DFT results

As₂GaY₆, (101̄0) slab, ≈14-Å-thick layer, indices in the ordered crystal's lattice basis | hybrid DFT (HSE06) | density of states N(E) averaged over approximately EF ± 0.2 eV 0.690 states/eV per atom